Calculated properties

| formula | symmetry | theory | result |
|---|---|---|---|
| orthorhombic W6Ta5Ti | Immm, #71 | EAM (force field) | Hill-averaged shear modulus GH 102.5 GPa; polycrystalline Young's modulus (Hill) 268.2 GPa; Hill-averaged Poisson ratio 0.309; longitudinal wave velocity of the polycrystalline aggregate 4.669 km s⁻¹; polycrystalline transverse sound velocity 2.456 km s⁻¹; Debye temperature from elastic wave velocities 319.6 K |
| monoclinic lutetium monogermanide | P2_1/m, #11 | PET-OMat-S (machine-learned potential) | Hill-averaged shear modulus GH 50.61 GPa; polycrystalline Young's modulus (Hill) 126.1 GPa; Hill-averaged Poisson ratio 0.246; longitudinal wave velocity of the polycrystalline aggregate 3.960 km s⁻¹; polycrystalline transverse sound velocity 2.298 km s⁻¹; Debye temperature from elastic wave velocities 273.2 K |
| tetragonal Pt8Ta | I4/mmm, #139 | EAM (force field) | Hill-averaged shear modulus GH 45.79 GPa; polycrystalline Young's modulus (Hill) 129.4 GPa; C11 327.2 GPa; C12 190.0 GPa; C13 229.0 GPa; C33 275.1 GPa |
| Ti2CoNiPt4Al4 | Cm | PBEsol | Hill-averaged shear modulus GH 76.95 GPa; polycrystalline Young's modulus (Hill) 203.5 GPa; highest phonon frequency at q = 0 for the cell used in the calculation 400.6 cm^-1; mixing energy relative to TiCoPt2Al2 and TiNiPt2Al2 in the Amm2 structure -0.172 meV/atom; Hill-averaged Poisson ratio 0.322; longitudinal wave velocity of the polycrystalline aggregate 5.175 km s⁻¹ |